Computed values

Calculations on the recoil ejection of SiBr3 from the surface of clean Si(100)-p(2×2) buckled-dimer surface after addition of 8.5 Br atoms per nm² (kick along the outward normal to the group SiBr3 as a whole, which has 1 Si-Si bond to the surface and whose Si lies 1.48 Å below the highest atom, 1.18 nm² cell at 0 K, one trajectory after a recoil of 2.623 eV) with r2SCAN molecular dynamics (remark: may be off, as the trajectory didn't conserve energy well) yield a SiBr3 kinetic energy perpendicular to the surface at 39.58 fs of 2.12 eV, a SiBr3 kinetic energy perpendicular to the surface at 83.3 fs of 1.38 eV, a SiBr3 kinetic energy perpendicular to the surface at 146.89 fs of 0.47 eV, a SiBr3 kinetic energy perpendicular to the surface at 293.96 fs of 0.10 eV and a SiBr3 kinetic energy perpendicular to the surface at 484.74 fs of 0.08 eV.